With DFT (LDA), we obtain for tetragonal ScZr4TiSi4 (space group P4/m) a V/N of 17.4 Å^3/atom.
With DFT (r2SCAN), we obtain for B1 zinc oxide (+0.75% [001] uniaxial strain) an E_strain of 0.234 meV/atom and a uniaxial normal stress (compression negative) of 1.029 GPa.